Computed values

| Crystal | Symmetry | Method | Remark | Energy relative to the composition-weighted average of La₃Cu₂ and La₃Ni₂ in their I4/mmm forms [meV/atom] |
|---|---|---|---|---|
| CuLa₆Ni₃ | No. 38 | GGA-PBEsol | doubtful: the cell and its end members may not have kept one structure | 3.468 |